Computed values

We ran r2SCAN ΔSCF on r2SCAN+rVV10 geometries on a Sn atom (in C4H12N2Sn; bonded to 2 N, and to 2 O of the surface) of the adsorbed product of the step O-H* + O-Sn(NMe2)3* → (O)2Sn(NMe2)2* + HNMe2 (earlier: Sn(NMe2)4 binds at O-H and loses NMe2 as HNMe2) on amorphous SiO2 with 4.1 OH per nm² (coverage 0.69 per nm²) (remark: its lab check passed, but had no case like this; one small patch, and a learned potential made the glass; the surface is metastable, as it has a lower form; its calibration, in a metal, may not carry over; the product may have lower forms) and found that its Sn 3d5/2 binding energy (referenced to the vacuum level of the adsorbate-free surface, calibrated to one measured line) is 493.24 eV.